PET-MAD-S 1.6 (machine-learned potential) gives NaLiH4N2 [Fdd2] an enthalpy of formation of -0.5 eV per atom.
LDA predicts that α-quartz GeO₂ (remark: doubtful: it includes the strain energy of another functional's geometry) has an enthalpy of formation of -1.8 eV per atom. Experimentally, GeO2 (P3121) has a formation enthalpy of -131.7 kcal/mol, or -1.904 eV/atom (quartz type).
LAK gives monoclinic SnPbGeSiO₈ [P2] (remark: doubtful: it includes the strain energy of another functional's geometry) an enthalpy of formation of -1.8 eV per atom.
LDA predicts that Ge2Sb2S5 [P-3m1] has an enthalpy of formation of -0.4 eV per atom.
SevenNet-l3i5 (machine-learned potential) predicts that Ta2ReRu [Fm-3m] has an enthalpy of formation of -0.4 eV per atom.
PBEsol predicts that SnSiGe2 [R3m] has an enthalpy of formation of 0.1 eV per atom.
PBE predicts that monoclinic CsGaSe₃ [P2₁/c] has an enthalpy of formation of -0.8 eV per atom.
PBEsol predicts that cubic CsRbSnBr₆ [F4̄3m] has an enthalpy of formation of -1.4 eV per atom.
rev-vdW-DF2 gives WMoSe2Te2 [P-6m2] an enthalpy of formation of -0.3 eV per atom.
LDA predicts that monoclinic Ga₃Al₃Sb₃Bi₂As [Cm] (remark: doubtful: it includes the strain energy of another functional's geometry) has an enthalpy of formation of -0.1 eV per atom.
r²SCAN+D3(BJ) predicts that rhombohedral Li₉PN₂ [R3̄m] has an enthalpy of formation of -0.5 eV per atom.
PBEsol predicts that cubic Na₂MoO₄ (remark: doubtful: it includes the strain energy of another functional's geometry) has an enthalpy of formation of -2.1 eV per atom. Experiment gives Na2MoO4 (Fd-3m) a formation enthalpy of -364 kcal/mol (298 K).
r2SCAN predicts that Ge2PBr [Pmn21] (remark: doubtful: it includes the strain energy of another functional's geometry) has an enthalpy of formation of -0.2 eV per atom.
PET-OMat-S (machine-learned potential) gives rhombohedral Co₃Ge₂Se₂ [R3̄m] an enthalpy of formation of -0.1 eV per atom.
PET-OMat-S (machine-learned potential) gives tetragonal Fe₃CuCo₄Mn₄Ni₄ [I4mm] an enthalpy of formation of 0.0 eV per atom.
rVV10 predicts that a 2D slab of rhombohedral WTe₂ [R3m] (1L nanosheet) has an enthalpy of formation of 0.1 eV per atom.